First-principles data

H2 adsorbed on a full inhibitor layer of aniline (bound by aniline → C6H6N* + ½ H2; 2.7 per nm²) on clean W(110) surface (simulation cell cross-section 1.48 nm²) was studied in r2SCAN+rVV10, where its shortest distance from the molecule's H to the surface's C equals 2.76 Å and its net Bader charge of the adsorbed molecule equals 0.00 e.